crystal, case, functional, ionization potential [eV]
c-BN, "(110)-oriented surface, t_film = 8.9 Å", PBE, 6.7